Calculated properties

Task: estimate the r²SCAN result for substitutional iodine on the carbon site (IC) in B4C (Cm, no. 8) (Wyckoff 2a site, 4-fold coordinated by B, mean neighbour distance 1.56 Å) (remark: this charge state isn't settled).
Answer: shortest I–B bond length, q = -3 2.06 angstrom and distance of the I atom from the lattice site, charge -3 0.56 angstrom